Calculated properties

r2SCAN predicts that an In atom (bonded to 5 O; 3.72 Å from the defect) at an O vacancy holding one H (charge +1; as H on metal; the missing O was bonded to 1 In and 3 Zn; nearest metals Zn at 1.8 Å, In at 2.1 Å, Zn at 2.4 Å, Zn at 2.4 Å and In at 3.6 Å) in amorphous 5:1:6 indium-gallium-zinc oxide (remark: such values missed their lab check, which had only other elements; a learned potential made the glass) has a ¹¹⁵In nuclear quadrupole coupling constant (C_Q) of 107 MHz and a η (EFG) of 0.42.